Calculated properties

CHCHCHCCCHO* on Ir(211) | rev-vdW-DF2 | net Bader charge on the adsorbate -0.70 e | work function change on adsorption (one adsorbate per 1.09 nm²) -0.97 eV | highest harmonic wavenumber of the adsorbate 3086 cm-1
pyridine adsorbed on α-cristobalite SiO2(101) with 4.9 F per nm², adsorbed without dissociation, 0.61/nm² | r2SCAN+rVV10 | net Bader charge on the adsorbate 0.08 e | vacuum level shift on adsorption -1.04 eV
CCHC(C)CHC* on Ru(101̄1) | rev-vdW-DF2 | net Bader charge on the adsorbate -1.62 e | work function change on adsorption (one adsorbate per 0.93 nm²) -0.42 eV | highest harmonic wavenumber of the adsorbate 3032 cm-1
SiHCH₂CHCH₂ adsorption on Ni-terminated δ-Ni₂Si(100), axes ordered b < a < c | rev-vdW-DF2 | net Bader charge on the adsorbate 0.13 e | work function change on adsorption (one adsorbate per 1.05 nm²) -0.50 eV | highest harmonic wavenumber of the adsorbate 3098 cm-1
HfCp2Cl2 adsorbed on Mo(110), with half a layer of O in threefold hollows (2×1), coverage 0.89 per nm², intact | r2SCAN+rVV10 | net Bader charge on the adsorbate 0.13 e | work function change on adsorption -1.65 eV
Rh(cyclo[CH2CHCHCHCHCH])(EtCp) adsorbed on Rh(111) | rev-vdW-DF2 | net Bader charge on the adsorbate -0.23 e | work function change on adsorption (one adsorbate per 1.57 nm²) -1.28 eV | highest harmonic wavenumber of the adsorbate 3086 cm-1
CoI adsorbed on CoSi(100) exposing both Co and Si atoms | rev-vdW-DF2 | net Bader charge on the adsorbate -0.46 e | work function change on adsorption (one adsorbate per 1.17 nm²) 0.09 eV | highest harmonic wavenumber of the adsorbate 267 cm-1
Pt(MeCp)Me3 adsorbed on bare Si0.5Ge0.5(100), with buckled dimers (p(2×2)), adsorbed without dissociation, 0.82/nm² | r2SCAN+rVV10 (remark: partly dissociated, with a bond stretched by over 18%; one random arrangement of the alloy; at best metastable, as a reacted form is lower in r2SCAN+rVV10) | net Bader charge on the adsorbate -0.53 e | vacuum level shift on adsorption -0.74 eV
SiH₃(NiPr₂) on clean TiN(100), adsorbed without dissociation, 0.86/nm² | r2SCAN+rVV10 | net Bader charge on the adsorbate 0.08 e | work function change on adsorption -0.12 eV
SiH2Me2 adsorbed on bare Cu(111), adsorbed without dissociation, 1.14/nm² | r2SCAN+rVV10 | net Bader charge on the adsorbate -0.02 e | work function change on adsorption -0.83 eV
Ti(NMe2)4 adsorbed on Si(111), with one CH3 on each top Si atom, coverage 0.87 per nm², intact | r2SCAN+rVV10 | net Bader charge on the adsorbate 0.00 e | vacuum level shift on adsorption -0.05 eV
Ga(iPr)3 adsorbed on hydroxylated α-Al2O3(0001), with 15.3 bridging OH per nm², adsorbed without dissociation, 0.73/nm² | r2SCAN+rVV10 | net Bader charge on the adsorbate -0.04 e | vacuum level shift on adsorption 0.56 eV